formula, space group, case, method, remark, result
hydroxylated (101) face of α-cristobalite SiO2 with 4.9 OH nm⁻² present as single silanols, -, "loss peak (mostly the O-H stretch of OH bonded to Hf and Si) in the infrared difference spectrum (after less before, reacting groups only, field normal to the surface, 20 cm-1 line width) of the step O-HfCl(OH)2* + H2O → O-Hf(OH)3* + HCl (earlier: HfCl4 binds at O-H and loses Cl as HCl, then H2O replaces the grafted group's Cl with OH, releasing HCl (twice)), 1.6 nm² cell", r2SCAN+rVV10, not checked against measurements; the product may have lower forms, "per-cell reduction in infrared intensity I_IR, from peak height as a single-line equivalent 5.5 km/mol"
"Br adsorbed on clean GaAs(110), coverage 5.9 nm⁻²", -, "reaction Br(g) → Br(surface), 1.35 nm² cell", RPBE//r2SCAN+rVV10, "r2SCAN+rVV10 missed its lab check on metals; a rebuilt layer, which a real surface needn't reach", mean energy change of the reaction on going from zero to this coverage -2.32 eV
reactant complex of the gas-phase abstraction Ir(EtCp)(CO)2 + NH2 → Ir(cyclo[C(CH2CH2)CHCHCHCH])(CO)2 + NH3, -, doublet, r2SCAN-D4//ωB97X-D3(BJ), not checked against measurements, "H_rel (298 K, separated reactants as zero) -15.4 kJ/mol"
β-Si3N4(0001) terminated with 6.0 NH2 and 6.0 NH groups per nm², -, "reaction N-H* + Sb(NMe2)3 → N-Sb(NMe2)2* + HNMe2 (first ligand exchange), 1.50 nm² cell", rev-vdW-DF2//r2SCAN+rVV10, not checked against measurements; includes a rearrangement after desorption, desorption energy E_des (gaseous product) -0.37 eV
diffusion of the pair of substitutional S and a vacancy on Ni sites along the (011) twin boundary in MnP-type NiSi, -, -, RPBE, not checked against measurements, migration energy along [01-1] 2.18 eV
SiO2 on (110) silicon, -, "Si vacancy (charge 0; 8.6 Å into the Si from the interface; nearest its centre are Si at 2.0 Å, Si at 2.0 Å and Si at 2.1 Å) in a stack", PBEsol on HSE06 geometries, atoms' shifts narrowly missed their lab check; one small model of the interface, "initial-state Si 2p BE shift due to the defect for the atom with the lower of 2 distinct values 2.0 Å from its center 0.41 eV; initial-state contribution to the defect-induced Si 2p binding-energy shift ΔE_B of an individual atom 2.0 Å from the defect center (algebraically higher of 2 distinct shifts at that distance) 0.58 eV; initial-state ΔBE(Si 2p) due to the defect (avg. of 2 atoms, 2.1 Å from defect center) 0.45 eV; initial-state ΔBE(Si 2p) due to the defect (avg. of 3 atoms, 3.5 Å from defect center) 0.27 eV; initial-state shift in the 2p binding energy of one silicon atom caused by the defect centered 3.6 Å away 0.25 eV; initial-state ΔBE(Si 2p) due to the defect (avg. of 3 atoms, 3.8 Å from defect center) -0.05 eV"
bixbyite In2O3, Ia-3, "Mo on In's site next to Si on In's site, charge +2, spin 1, on the In site with 6 O at a mean 2.19 Å and the In site with 6 O at a mean 2.19 Å, about C1 symmetry, nucleus: In with 6 O at 2.16 to 2.33 Å, 3.41 Å from the atom with the most spin", DD-PBE0 on HSE06 geometries, -, e²Qq/h of ¹¹⁵In 179 MHz; N↑ − N↓ in the atom's Voronoi cell 0.007 electrons
a-Ta2O5 with 4.7 OH/nm², -, "etch step *Ta + *OH + HCl(g) → *Ta-Cl + H2O(g) (HCl turning OH into H2O), 1.27 nm² cell", r2SCAN+rVV10, "not checked against measurements; a barrierless path may exist; a higher saddle may lie on the way; one patch of a glass that a learned potential made; the saddle covers only a later part of the step; the saddle covers only part of the step; the surface is metastable, as it has a lower form", energy barrier of the back reaction from the adsorbed products 0.07 eV